compound; space group; system; functional; remark; result
C2H18CdN2O12S2; P-1; at 1.5 GPa; r²SCAN+D3(BJ); doubtful; hole mass (harmonic mean over directions) 4.076 m_e
calcium ferrite-type CaAl2O4; Pnma, no. 62; under an applied pressure of 12 GPa; r²SCAN; -; hole mass (harmonic mean over directions) 1.367 m_e
TlAgSe; P4/nmm, no. 129; -; BEEF-vdW; -; "hole mass (harmonic mean over directions) 0.693 m_e; shear modulus (Hill average) 4.51 GPa; Young's modulus (Hill average) 12.69 GPa; elastic constant C11 40.57 GPa; elastic constant C12 13.14 GPa"
C14H12F4I2N2; P21/c, no. 14; -; optB88-vdW; -; hole mass (harmonic mean over directions) 3.893 m_e
RbKCdO2; I4mm, no. 107; -; GGA-PBEsol; -; "hole mass (harmonic mean over directions) 1.970 m_e; shear modulus (Hill average) 12.93 GPa; Young's modulus (Hill average) 33.89 GPa; elastic constant C11 39.11 GPa; elastic constant C12 16.32 GPa"
Ag2ZrCl6; R-3, no. 148; -; r²SCAN+D3(BJ); doubtful; hole mass (harmonic mean over directions) 2.213 m_e
Cs2CuBrCl6; I4/mmm, no. 139; [001]–[100] shear strain: +4.5%; GGA-PBEsol; doubtful; hole mass (harmonic mean over directions) 0.444 m_e
Ca2LaAsO6; P21/c, no. 14; -; r²SCAN; -; hole mass (harmonic mean over directions) 1.909 m_e